First-principles data

With SevenNet-0 (machine-learned potential), we obtain for Mg2CdNi3Zn2 [Immm] an incompressibility of 101 GPa.
Calculations on SrFe2O6 [P-31m] with DFT (PBEsol) (remark: not the ground state) yield an incompressibility of 114 GPa.
With PET-OMat-S (machine-learned potential), we obtain for Mg3Hg5S5Te3 [P3m1] an incompressibility of 42 GPa.
Calculations on Ga3Al2BN6 [P3m1] with DFT (PBEsol) yield an incompressibility of 207 GPa.
With PET-OMat-S+D3(BJ) (machine-learned potential), we obtain for MgCdZn2Te4 [P3m1] an incompressibility of 42 GPa.
With DFT (PBEsol), we obtain for CaAgAl4Ge2 [R-3m] an incompressibility of 69 GPa.
With DFT (PBEsol), we obtain for Cs2KAlH6 [Fm-3m] an incompressibility of 24 GPa.
Calculations on BeCd4SeTe4 [R3m] with PET-OMAD-S+D3(BJ) (machine-learned potential) yield an incompressibility of 49 GPa.
With DFT (PBEsol), we obtain for Sc2Ni2Zn [Immm] an incompressibility of 118 GPa.
Calculations on LaIrSb [P63/mmc] with DFT (PBEsol) yield an incompressibility of 98 GPa.
Calculations on Ti3Ir2AgGaAl2 [Amm2] with DFT (PBEsol) yield an incompressibility of 173 GPa.
With DFT (PBEsol), we obtain for CsRbY2Se4 [P-6m2] an incompressibility of 39 GPa.
Calculations on BaSrAlTaO6 [F-43m] with PET-OMAD-S (machine-learned potential) yield an incompressibility of 172 GPa.
With SevenNet-l3i5 (machine-learned potential), we obtain for Pb3CdTe3S [Pmmm] an incompressibility of 42 GPa.
With PET-OMAD-S (machine-learned potential), we obtain for Ca4NSbTe [Cmcm] an incompressibility of 47 GPa.
Calculations on NbIn3 [I4/mmm] with DFT (PBEsol) yield an incompressibility of 105 GPa.
Calculations on BaPdBi2 [Cmcm] with DFT (PBEsol) yield an incompressibility of 55 GPa.
With DFT (PBEsol), we obtain for IrIn2 [P4/mmm] an incompressibility of 113 GPa.
With PET-OMat-S (machine-learned potential), we obtain for RhCu3 [Cmmm] an incompressibility of 168 GPa.
With DFT (PBEsol), we obtain for CsLi2Bi [Pmmn] an incompressibility of 15 GPa.
Calculations on SiSe2 [I-42d] with PET-OMAD-S (machine-learned potential) yield an incompressibility of 21 GPa.
Calculations on ZrPd2Au [I4/mmm] with MACE-MPA-0 (machine-learned potential) yield an incompressibility of 180 GPa.
Calculations on Mo4RuAlN2 [P-6m2] with PET-MAD-S 1.6 (machine-learned potential) yield an incompressibility of 234 GPa.
Calculations on Mn2CoIn [P4mm] with MACE-MPA-0 (machine-learned potential) yield an incompressibility of 82 GPa.
Calculations on Na2K3Br5 [C2/m] with DFT (PBEsol) yield an incompressibility of 17 GPa.
Calculations on Ga4SiO4 [I-4] with GFN1-xTB (tight binding) yield an incompressibility of 58 GPa.
Calculations on BaTaN2 [R-3m] with PET-OMat-S (machine-learned potential) yield an incompressibility of 161 GPa.
Calculations on AlMo5 [Cmmm] with EAM (force field) yield an incompressibility of 191 GPa.
With PET-OMat-S (machine-learned potential), we obtain for CaAg3Ge [P4mm] an incompressibility of 58 GPa.
With SevenNet-l3i5 (machine-learned potential), we obtain for YCuSnSe2S [Cc] an incompressibility of 33 GPa.
With DFT (PBEsol), we obtain for Pb4SnS4Se [R-3m] an incompressibility of 58 GPa.
With PET-OMat-S (machine-learned potential), we obtain for Sr2NiO3 [Immm] an incompressibility of 90 GPa.